{"formula": "Nb2MnCoSb2", "sg": "R3m", "case": "[11-20] axis strained uniaxially by +3%", "xc": "PBE", "energy relative to the unstrained structure [meV atom⁻¹]": 8.876, "uniaxial stress (tension positive) [GPa]": 5.406}